ωB97M-V//ωB97X-D3(BJ) predicts that gaseous GeMe3(SMe) (name: (methanethiolato)trimethylgermane) has a change in the cation's energy on relaxing from the neutral's geometry of -0.27 eV.
harmonic transition-state theory on rev-vdW-DF2 gives TiF2* → TiF* + F* on the Si-terminated C54-TiSi2(111) surface (remark: this method missed its lab check on barriers) a log10 of the forward rate constant in s⁻¹ (200 °C) of 8.4, a log10 of the forward rate constant in s⁻¹ (300 °C) of 9.1, a log10 of the forward rate constant in s⁻¹ (400 °C) of 9.5 and a log10 of the backward rate constant in s⁻¹ (300 °C, per site at unit coverages) of 9.6.
optB88-vdW//rev-vdW-DF2 predicts that the reaction Ti(CH3CH(CH3)O)3N* → Ti(CH3CH(CH3)O)2N* + CH3CH(CH3)O* on N/Ti-terminated TiN(100) (remark: the same calculation in rev-vdW-DF2 missed its lab check) has an activation barrier from the adsorbed reactant of 1.10 eV.
r2SCAN on r2SCAN+rVV10 geometries gives the adsorbed product of the step RuCp2 → Ru(C5H5)* + C5H5* on (0001) face of ruthenium with 25% of its hcp hollows filled by oxygen in a 2×2 superstructure (adsorbate coverage of 0.99 per nm²) (remark: the product may have lower forms) a work function with the adsorbate of 3.92 eV.
B2GP-PLYP-D3(BJ)//ωB97X-D3(BJ) predicts that the gas-phase dissociative ionization e⁻ + SiF3(OSiMe3) → SiF2(OSiMe3) + F⁺ + 2 e⁻ (remark: not checked against measurements) has a thermochemical threshold energy at 0 K of 24.36 eV.
ωB97M-V/SMD//B3LYP-D4 gives the aqueous cleavage of the Si-N bond of Si(NH2)(OH)2-NH2 (a cluster model of silicon nitride) by water (helped by H3PO4) (3 further explicit waters, etchant at 1 mol/L, associative path) (remark: this method missed its lab check; the change with temperature is unreliable; ωB97M-V's Si-N barriers are far below those from measured etch rates) a Gibbs energy barrier at 80 °C (largest rise from the reactants or any minimum reached first) of 30.2 kJ/mol, a log10 of the Eyring rate per bond in s⁻¹ (80 °C, 1 mol/L of etchant) of 8.4, a Gibbs energy barrier at 160 °C (largest rise from the reactants or any minimum reached first) of 30.0 kJ/mol and a log10 of the Eyring rate per bond in s⁻¹ (160 °C, 1 mol/L of etchant) of 9.3.
LAK on r2SCAN geometries gives the 8 Ga atoms in amorphous InGaZnO_x (In/Ga/Zn molar ratio 5/1/3) (pristine, quenched model 3) (remark: such values missed their lab check; a learned potential made the glass) a mean size of the quadrupole coupling C_Q of ⁷¹Ga (over all) of 14.4 MHz, a mean size of the quadrupole coupling C_Q of ⁷¹Ga (over the 4 bonded to 4 O) of 12.1 MHz and a mean size of the quadrupole coupling C_Q of ⁷¹Ga (over the 4 bonded to 5 O) of 16.6 MHz.
r2SCAN with half a core hole predicts that the O atom (of those within 4 Å) whose 1s level changes most at an O vacancy (charge 0) in In-Ga-O in the amorphous phase (In:Ga at. ratio 3:1) (remark: such values missed their lab check; a learned potential made the glass; some sites may ionize in a larger cell; some sites aren't minima in HSE06; some sites include a lasting rearrangement of the glass) has an onset of the O K-edge absorption (where the cross-section reaches 0.25 Mb, with 1 eV broadening, calibrated to ZnO's measured peak, mean over 14 sites) of 531.08 eV, an onset of the O K-edge absorption (where the cross-section reaches 0.25 Mb, with 1 eV broadening, calibrated to ZnO's measured peak, lowest of 14 sites) of 529.41 eV, an onset of the O K-edge absorption (where the cross-section reaches 0.25 Mb, with 1 eV broadening, calibrated to ZnO's measured peak, highest of 14 sites) of 531.80 eV, a scatter (1σ) of the onset of the O K-edge absorption (over 14 sites) of 0.62 eV, an onset of the O K-edge absorption (where the cross-section reaches 0.25 Mb, with 1 eV broadening, calibrated to ZnO's measured peak, mean over the 5 sites where it's bonded to 2 In and 1 Ga) of 531.48 eV and an onset of the O K-edge absorption (where the cross-section reaches 0.25 Mb, with 1 eV broadening, calibrated to ZnO's measured peak, mean over the 4 sites where it's bonded to 3 In) of 530.56 eV.
r2SCAN+rVV10 predicts that polar orthorhombic (Pca21) ZrO2 with N on 3.12% of the anion sites and compensating vacancies on 1.56% of the O sites (Zr32O61N2 supercell, +2% biaxial strain in the (001) film plane) has a mean Born effective charge of Zr of 5.32 e, a mean Born effective charge of O of -2.69 e and a mean Born effective charge of N of -3.17 e.
HSE06 (partly with r2SCAN force constants) + T-matrix and Boltzmann transport gives N_O in rutile germanium dioxide (charge state -1, free-carrier scattering neglected, defect concentration 1 × 10²⁰ cm⁻³, directionally averaged) (remark: the same calculation in r2SCAN missed its lab check on dopants that give free carriers; the defect's scattering is probably a little low) a reduction of the lattice thermal conductivity at 300 K of 4.1 % and an added thermal resistivity at 300 K of 0.80 m K/kW.
r2SCAN predicts that slip by [100] on (001) in cobalt disilicide (space group Fm-3m, cubic) (glide-plane interlayer distance 1.37 Å, stretched 3% perpendicular to the slip plane, enthalpy at that constant normal stress) has a slip vector length of 5.316 Å.
ωB97M-V/SMD//B3LYP-D4 predicts that the aqueous cleavage of the Si-O bond of SiF3-OSiF3 (a cluster model of SiO2) by acid hydrolysis with H3O⁺ (3 further explicit waters, etchant at 1 mol/L, associative path) (remark: this method missed its lab check; the vibrations don't confirm a saddle; probably too high, as the hydronium must stay beside the bond) has a Gibbs energy of the first transition state relative to the separated reactants (Si-O forms and H transfer, 25 °C) of 54.3 kJ/mol.
r2SCAN predicts that the asymmetric 75° grain boundary (1 -4 2)/(-1 0 6) in L10 TiAl (remark: without spin, though a magnetic state lies lower) has a radius of the largest interstitial hole, to the nearest nucleus of 2.22 Å.
rev-vdW-DF2//r2SCAN+rVV10 gives tricarbonyl(trimethylenemethane)ruthenium adsorbed on a full inhibitor layer of butylphosphonic acid (bound by BuPO3H2 + OH* → PC4H10O3* + H2O; 1.4 per nm²), less one molecule per cell, on native oxide of tungsten, modeled as amorphous WO3 with 4.1 OH per nm² (A = 1.46 nm² per cell) (remark: not checked against measurements; one patch of a glass that a learned potential made) a molecular adsorption energy (negative if bound) of -0.62 eV.
HISS gives Ge_Si in α-quartz silica (space group P3_221, trigonal) (overall spin moment 0 μB when the defect charge is 0, 1 μB when it is -1) (remark: the same atoms are lower as another defect; from an extrapolated curve; such values missed their lab check) a relaxation energy (charge -1, from the geometry of charge 0) of 2.81 eV.
r2SCAN with HSE06 band edges predicts that interstitial Ni in MgO (space group Fm-3m) (remark: a lower state may be missing; a further charge may be stable; the carriers may be the host's own; a charge may not be stable) has a highest stable charge of 3 e.